Calculated properties

## gaseous MgCp2(NH3), name: amminebis(cyclopentadienyl)magnesium
B2GP-PLYP-D3(BJ)//ωB97X-D3(BJ) results
remark: not checked against measurements
vertical IP: 7.37 eV
adiabatic ionisation potential (AIP): 7.15 eV

## C (Fd-3m), Sn on C's site next to a vacancy of C, charge -1, spin 1/2, about C2h symmetry, nucleus: C with 4 C at 1.52 to 1.56 Å, 1.52 Å from the atom with the most spin, mean of 4 alike
r²SCAN on HSE06 geometries results
atomic spin population (Voronoi partitioning): 0.004 electrons

## additional Ar atom in a-W2N, in one cell, at the most stable site, with nearby atoms W 2.63, N 2.65, N 2.70, N 2.70, N 2.77, N 2.80, N 2.85, W 3.04, W 3.09, W 3.26, W 3.30, W 3.32, W 3.33 Å away, without zero-point energy
RPBE on rescaled r²SCAN geometries results
remark: not checked against measurements; a site's energy may be too low, if the glass itself settled; a most stable site has a host atom moved to another place, and a lower one may have been missed; a learned potential made the glass
solution energy at the most stable site per atom, relative to Ar gas: 4.27 eV

## 3C-SiC, Zr hopping between interstitial positions, path: the lowest for long-range travel, charge +2
GGA-PBEsol results
remark: a change of spin could lower the barrier; a rival form or path lies close; not checked against measurements
lowest principal value of the migration dipole tensor, P_saddle − ⟨P_ground⟩ with the ground state averaged over its orientations (positive when it dilates the lattice): -4.7 eV
middle eigenvalue of ΔP = P_saddle − ⟨P_ground state⟩, with ⟨ ⟩ the average over orientations (positive for lattice expansion): 1.0 eV
largest principal value of the saddle-point elastic dipole tensor relative to the orientationally averaged ground-state dipole tensor (positive for lattice expansion): 12.8 eV

## hafnon (HfSiO4), B(Si)-H(i), charge -1, spin 1/2, about C1 symmetry, nucleus: Hf with 8 O at 2.10 to 2.35 Å, 3.41 Å from the atom with the most spin
PBEsol on HSE06 geometries results
remark: this charge is never the stable one; the isotropic part lacks core polarization
¹⁷⁷Hf isotropic hyperfine parameter a_iso: 30.9 MHz
¹⁷⁷Hf dipolar HFC A_dip (A∥ = A_iso + 2A_dip): 1.40 MHz

## SiO2/4H-SiC structure with polar interfaces, C atom (bonded to 3 Si at 1.85 to 1.86 Å and 1 Sb at 2.16 Å; bonded to the added Sb; 1.4 Å into the 4H-SiC from the interface at the Si face (0001) of 4H-SiC) at a Si dangling bond (backed by three C) with Sb in place of the Si (charge 0; 0.3 Å into the 4H-SiC from the interface at the Si face (0001) of 4H-SiC) in a stack
PBEsol ΔSCF on HSE06 geometries results
remark: atoms' shifts narrowly missed their lab check; one small model of the interface
C 1s CLS vs. the same atom with the defect absent: -0.11 eV
ΔEB^initial(C 1s) vs. the same atom without the defect: 0.09 eV
C 1s chemical shift due to final-state effects, relative to the same atom in the defect-free system: -0.20 eV

## fluorinated (110) surface of rutile GeO2, with initial terminal and bridging F coverages of 5.6 and 5.6 nm⁻², respectively, after substituting 2 F for each of 0.9 O per nm², removal of one surface atom as GeF4(g), surface unit cell of 1.07 nm²
RPBE//r²SCAN+rVV10 results
remark: not checked against measurements; a rebuilt layer, which a real surface needn't reach; an upper bound; sensitive to the slab's thickness
energy of removal at the most favourable site found, using surface ligands where any are needed: 1.17 eV

## amorphous In-Ga-Zn oxide (In:Ga:Zn = 1:1:2), Zn atom (neighbours O at 1.89, 1.96, 2.00 and 2.11 Å; nearest metal Zn at 3.19 Å; 2.59 Å from the defect) at interstitial H (charge +1; as a hydroxyl; nearest metals Zn at 2.4 Å, Zn at 2.6 Å, Ga at 2.6 Å, In at 2.8 Å and Ga at 2.8 Å)
LAK on r²SCAN geometries results
remark: such values missed their lab check; a learned potential made the glass
⁶⁷Zn C_Q: 22.6 MHz
asymmetry ηQ of the quadrupole coupling tensor: 0.73

## hexagonal Ti2AlN (#194), vacancy-assisted Sc migration, replacing aluminum, with an aluminum-site vacancy as its partner
PBEsol on r²SCAN geometries results
remark: the same calculation in r2SCAN missed its lab check; an upper bound
Ea for diffusion at constant cv: 0.78 eV

## SiH3I(ads) → SiH3(ads) + I(ads) on C54-TiSi2(131) (Si/Ti termination, a < b < c)
rev-vdW-DF2 results
remark: this method missed its lab check; it probably has a faster way to split; no saddle, as the path falls straight to the products; the top lies below the separated reactants or products
forward barrier on the proposed reaction coordinate, measured from the adsorbed reactant: -0.03 eV
top of the proposed energy profile, with the gas-phase reactant as the zero of energy: -1.79 eV

## gaseous RuOI, name: iodooxoruthenium
G0W0@ωB97X-D3(BJ)//ωB97X-D3(BJ) results
remark: not checked against measurements; a ground state's spin is unsure
binding energy of the occupied level numbered 19 from the HOMO, degenerate sets counted once: 29.3 eV

## cubic TiN(553) surface (#225), unreconstructed, vicinal to Ti-terminated (111), lowest-energy step-edge termination (PBEsol, midway chemical potentials), least-coordinated atom Ti with 3 neighbours, 0.67 excess N atoms per period relative to bulk and terraces
GGA-PBEsol results
remark: not checked against measurements
work function φ: 4.25 eV
expt.: TiN (Fm-3m): work function 3.74 eV

## bare (0001)-oriented cobalt surface, surface Co atom (bonded to 9 Co, and to 2 C and Ru of the adsorbate; 0.1 Å above the adsorbate-free surface's top heavy atom) beside intact adsorbed tricarbonyl(1,3-cyclohexadiene)ruthenium, 1.19 nm⁻² coverage
r²SCAN ΔSCF on r²SCAN+rVV10 geometries results
remark: its lab check passed, but had no case like this; its calibration, in a metal, may not carry over; about the mean of a spin-split line
Co 2p3/2 binding energy (referenced to the Fermi level, calibrated to one measured line): 778.32 eV

## W thermal ALD on W(110) with WCl6 as the precursor and SiH4 as the co-reactant, doses: 10 Pa for 2 s then 100 Pa for 10 s, with 5 s purges
a mean-field microkinetic model on optB88-vdW//rev-vdW-DF2 (worse than guessing on published processes) results
remark: this model missed its lab check; some by-products' volatility is assumed; no growth of W; that may be false, as this functional puts deposition too far uphill
net GPC (W, 200 °C): 0.00 atoms/nm²

## a Si dangling bond (backed by two O and one Si) near the interface of SiO2 on Si0.75Ge0.25(110) strained to Si, 1.4 Å into the amorphous SiO2 from interface 1, total charge 0, reaction: Si-Cl + H2O → Si-OH + HCl
r²SCAN results
remark: one path at one site in one model; not checked against measurements
EFS − EIS: -0.03 eV

## pristine p(2×2)-reconstructed Ge(100) with buckled dimers, Cl atom (bonded to Ta; Cl-Ta 2.33 Å; one of 3 alike) of intact adsorbed TaCl5, 0.78 nm⁻² coverage
r²SCAN ΔSCF on r²SCAN+rVV10 geometries results
remark: not checked against measurements
ΔBE_i(Cl 2p3/2) vs. gas-phase TaCl5 (Cl bonded to Ta), mean over 5 such atoms: -0.34 eV

## B1 PbSe, Mo(i) center
DD-RSH-CAM results
remark: this charge state isn't settled
Mo–Se nearest-neighbour bond length for charge +4: 2.47 Å
Mo–Se nearest-neighbour bond length for charge +3: 2.55 Å
Mo–Se nearest-neighbour bond length for charge +2: 2.60 Å

## dissociation of adsorbed N2H4 into adsorbed NH2NH and H on PF3-precovered Rh(111) (3.0 PF3 per nm²), 1.01 nm² surface supercell
r²SCAN+rVV10//rev-vdW-DF2 results
remark: not checked against measurements; the slab's lower magnetic state isn't used
ΔE_rxn (species adsorbed separately): -0.38 eV

## HfZrO4 (#4), Rh(Zr) center, ordered alloy
DD-RSH-CAM results
remark: not converged with the cell's size; less sure for a partly filled d or f shell; a charge may not be stable; the carriers may be the host's own
ε(2+/3+) − Ev: 0.94 eV
Ec − ε(2+/3+): 5.78 eV

## amorphous In-Ga-Zn oxide (In:Ga:Zn = 2:1:3), O atom (of a hydroxyl; neighbours In at 2.20 Å (which has 5 O), Zn at 2.26 Å (5 O), In at 2.40 Å (6 O); H at 1.005 Å; 1.0 Å from the defect) at interstitial H (charge +1; as a hydroxyl; nearest metals In at 2.5 Å, In at 2.6 Å, Ga at 2.6 Å, Zn at 2.7 Å and In at 2.7 Å), 1 eV broadening, energy scale calibrated to ZnO's measured peak
r²SCAN with a full core hole results
remark: not checked against measurements; a learned potential made the glass
O K-edge σ_abs at peak 1 of 2: 0.78 Mb
O K-edge XANES peak height (absolute cross section, 2nd of 2 peaks): 1.50 Mb

## reaction SiI3OCH(CH2N(CH3)2)(CH3)* → SiI2OCH(CH2N(CH3)2)(CH3)* + I* on Ni/Si-terminated NiSi(010) (axes b < a < c)
harmonic transition-state theory on rev-vdW-DF2 results
remark: this method missed its lab check on barriers; the surface itself rearranges; it probably has a faster way to split
log10(k1/s⁻¹), forward step, T = 200 °C: 10.8
log10(k1/s⁻¹), forward step, T = 300 °C: 11.1
log10(k1/s⁻¹), forward step, T = 400 °C: 11.4
log10 of the site-normalized backward rate constant in s⁻¹ at unit coverages, 300 °C: -4.4

## a-In–Ga–Zn–O with cation ratio In:Ga:Zn = 3:1:1, O atom (neighbours Ga at 2.04 Å (which has 5 O), In at 2.14 Å (5 O), Zn at 2.18 Å (4 O), In at 2.29 Å (6 O); 2.96 Å from the defect) at an O vacancy (charge +2; the missing O was bonded to 4 In; nearest metals In at 2.2 Å, In at 2.6 Å, In at 2.7 Å, In at 3.1 Å and In at 3.6 Å)
r²SCAN ΔSCF results
remark: not checked against measurements; a learned potential made the glass; without the cell's charged background, about 0.2 eV higher per unit of positive charge
O 1s core-level binding energy shift relative to the O average in the defect-free film: 0.43 eV

## a-SiO2 with F at an areal density of 4.1 × 10¹⁴ cm⁻², etch step (*O)2SiF2 + HF(g) + H2O(g) → (*O)SiF3 + *OH + H2O(g) (HF breaking the Si-O back bond, with H2O as the proton's relay; once the site has reacted with 1 HF), fourfold-coordinated Si, initially 1.56/1.57 Å from its F neighbors and 1.60/1.60 Å from its O neighbors, 1.60 Å bond dissociates, 1.45 nm² simulation cell
r²SCAN+rVV10 results
remark: one patch of a glass that a learned potential made; one site of one small amorphous model; the saddle covers only a later part of the step; the surface is metastable, as it has a lower form
ΔZPE‡ (relative to the adsorbed state): 0.02 eV
zero-point vibrational energy (ZPVE) contribution to the transition state energy relative to isolated reactants: 0.20 eV

## single-layer SnS-type SiGeS2 with upper Si/S and lower Ge/S atoms, polar shift rotated to zigzag, polar-phase lattice parameters
GGA-PBEsol results
remark: not checked against measurements; the gap closes away from the polar form, so it's sensitive to the k-mesh
total energy minus that of the polar form: 629.13 meV per 4-atom cell